First-principles data

Within HISS, Ni3In2Ge (P6/mmm, hexagonal) (remark: without LO-TO splitting) is found to have a highest Γ-point phonon frequency of 320 cm-1.
Within r²SCAN, ScZrCoZn (P4mm, tetragonal) (+4.5% [001]/[100] shear strain) (remark: without LO-TO splitting) is found to have a highest Γ-point phonon frequency of 248 cm-1.
hcp Cu (P63/mmc) was studied in PET-OMAD-S (machine-learned potential) (remark: without LO-TO splitting), where its highest Γ-point phonon frequency equals 255 cm-1.
SnTeSe4 (C2/m, monoclinic) was studied in r²SCAN+D3(BJ) (remark: without LO-TO splitting), where its highest Γ-point phonon frequency equals 243 cm-1.
Within r²SCAN, LaFeIrSi2 (I-4m2, tetragonal) (remark: without LO-TO splitting) is found to have a highest Γ-point phonon frequency of 417 cm-1.
Pd3Zn (Pm-3m, cubic) (biaxially strained by +1.5% in the (001) plane, cell otherwise fixed) was studied in r²SCAN (remark: without LO-TO splitting), where its highest Γ-point phonon frequency equals 207 cm-1.
Within optB88-vdW, RbAuH2I4 (I222, orthorhombic) (remark: without LO-TO splitting) is found to have a highest Γ-point phonon frequency of 626 cm-1.
Within r²SCAN, AgZn2AlS4 (I-42m, tetragonal) (in the unit cell of NaZn2AlS4) (remark: without LO-TO splitting) is found to have a highest Γ-point phonon frequency of 424 cm-1.
NbGa3 (I4/mmm) (+1.6% uniaxial strain along [001]) was studied in PBEsol (remark: without LO-TO splitting), where its highest Γ-point phonon frequency equals 252 cm-1.
Within HSE06, La2Ge2Se (R-3m, rhombohedral) (8 GPa) (remark: without LO-TO splitting) is found to have a highest Γ-point phonon frequency of 223 cm-1.
molybdenum monocarbide (Cmcm, orthorhombic) (4 GPa) was studied in HSE12 (remark: without LO-TO splitting), where its highest Γ-point phonon frequency equals 576 cm-1.
B3 beryllium sulfide (+2% uniaxial strain parallel to [001]) was studied in PET-OMat-S (machine-learned potential) (remark: without LO-TO splitting), where its highest Γ-point phonon frequency equals 550 cm-1.
Within PBEsol, InGe2 (C2/m, monoclinic) (remark: without LO-TO splitting) is found to have a highest Γ-point phonon frequency of 127 cm-1.
Ba2Au (Cmce, orthorhombic) was studied in PET-MAD-S 1.6 (machine-learned potential) (remark: without LO-TO splitting), where its highest Γ-point phonon frequency equals 95 cm-1.
Within GFN1-xTB (tight binding), Si5GeSn4 (I-4m2, tetragonal) (4 GPa) (remark: without LO-TO splitting) is found to have a highest Γ-point phonon frequency of 395 cm-1.
CsRbGeCl4 (I4mm, tetragonal) was studied in PET-MAD-S 1.6 (machine-learned potential) (remark: without LO-TO splitting), where its highest Γ-point phonon frequency equals 201 cm-1.